Calculated properties

formula & symmetry & case & experiment & functional & cohesive energy (E$_{c}$) [eV per atom] \\
\hline
B20 FeGe & - & - & - & r²SCAN+rVV10 & 4.41 \\
Ni$_{2}$Mo$_{3}$O$_{8}$ & P6$_{3}$mc & - & - & r²SCAN+rVV10 & 5.75 \\
TaPt3 & P21/m & - & - & r²SCAN+rVV10 & 7.45 \\
rock-salt BaSe & Fm-3m & - & cohesive energy = 800 kJ/mol (heats of formation) & r2SCAN meta-GGA & 4.67 \\
tetragonal TiBe$_{12}$ & - & - & - & r²SCAN+rVV10 & 4.12 \\
BaLa$_{2}$In$_{2}$Se$_{7}$ & Pbam & - & - & r²SCAN+rVV10 & 4.63 \\
MgTe2O5 & Pbcn & - & - & r²SCAN+rVV10 & 4.29 \\
Hf$_{2}$InC MAX phase & - & - & - & r²SCAN+rVV10 & 6.77 \\
Na3MoO4Cl & P4/nmm & - & - & r2SCAN meta-GGA & 4.59 \\
Li3BO3 & P21/c & - & - & r²SCAN+rVV10 & 5.26 \\
Ru2VGe & Fm-3m & - & - & r2SCAN meta-GGA & 5.71 \\
CrS & C2/c & - & CrS (phase not stated): cohesive energy = 824 kJ/mol (heats of formation) & r2SCAN meta-GGA & 4.10 \\
argyrodite-type Ag$_{7}$AsS$_{6}$ & - & - & - & r2SCAN meta-GGA & 3.06 \\
ScAu$_{2}$ & I4/mmm & - & - & r2SCAN meta-GGA & 4.50 \\
InCl$_{3}$ & C2/m & - & cohesive energy = 2.92 eV per atom (heats of formation) & r2SCAN meta-GGA & 2.95 \\
H$_{4}$B$_{2}$O$_{4}$ & P2$_{1}$/c & after r2SCAN+rVV10 structural relaxation & - & diffusion Monte Carlo & 4.72 \\
fluorite-type SrCl$_{2}$ & Fm$\bar{3}$m & - & cohesive energy = 4.23 eV per atom (heats of formation) & r²SCAN+rVV10 & 4.45 \\
beryl (Be$_{3}$Al$_{2}$Si$_{6}$O$_{18}$) & - & - & - & r2SCAN meta-GGA & 6.42 \\
Heusler Ni$_{2}$TiIn & - & - & - & r2SCAN meta-GGA & 4.47 \\
Ni3Sn-type LaAl$_{3}$ & P6$_{3}$/mmc & - & - & r2SCAN meta-GGA & 4.17 \\
marcasite-type RuP2 & Pnnm & - & - & r2SCAN meta-GGA & 5.05 \\
pyrite-type CoSe$_{2}$ & - & - & - & r²SCAN+rVV10 & 3.82 \\
red bronze KMo$_{3}$O$_{9}$ & C2/m & - & - & r²SCAN+rVV10 & 5.62 \\
γ-CsPbI$_{3}$ & - & - & - & r²SCAN+rVV10 & 2.82 \\